With BEEF-vdW, we obtain for monoclinic LaSeO3H (P21/m, #11) (lattice fixed to that of LaSeO3F) a calculated direct band gap of 2.792 eV.
With HSE, we obtain for orthorhombic CoAlF5 (Immm, #71) a lowest zone-center optical phonon frequency (negative if imaginary) of 51.92 cm-1.
Calculations on AgCuIn (I4mm) (-1.5% biaxial strain in the (100) plane) with HSE yield a mean atomic volume of 17 Å³/atom.
With HSE, we obtain for cubic LiTiIrSn (F-43m, #216) a calculated E_gap of 1.7 eV.